formula, case, method, Al-Br bond distance (bond that forms during the reaction) [Å], Mayer bond order for the aluminum–bromine bond established in the course of the reaction
pre-reactive complex for gas-phase ligand exchange between BBr2CH3 and Al(CH3)3 to form BBr(CH3)2 and Al(CH3)2Br, singlet, ωB97X-D3(BJ), 3.49, 0.05